the reaction TiNI2* → TiI2* + N* on N/Ti-terminated TiN(100) by rev-vdW-DF2 (remark: a much lower path may exist) -> Ti-N bond length in the transition state (breaking bond) 2.73 angstrom, magnitude of the imaginary vibrational wavenumber at the saddle point, slab kept rigid 29 cm⁻¹, net atomic Bader charges summed over the adsorbate in the transition state -0.62 e, E_ZPE(TS) − E_ZPE(IS) -0.03 eV
reaction Ti(N(CH3)2)3(Cp)* + H* → Ti(N(CH3)2)2(Cp)* + HN(CH3)2* on Si-terminated C54-TiSi2(111) by rev-vdW-DF2 (remark: the saddle is only one stage's, and another may be higher; DFT didn't follow the whole path) -> Ti-N bond length in the transition state (breaking bond) 2.04 angstrom, length of the forming N-H bond in the transition state 1.68 angstrom, magnitude of the imaginary vibrational wavenumber at the saddle point, slab kept rigid 673 cm⁻¹, net atomic Bader charges summed over the adsorbate in the transition state -0.14 e, E_ZPE(TS) − E_ZPE(IS) -0.10 eV